Crystal	Space group	Case	Theory	Remark	Metastable (-/2-) thermodynamic transition level above the valence band edge [eV]	Metastable (-/2-) thermodynamic transition level below the conduction band edge [eV]
monoclinic HfO2	P21/c	Ba on Hf's site next to Lu on Hf's site	HSE06	the host may rearrange around Ba_Hf–Lu_Hf(-1)	1.88	3.80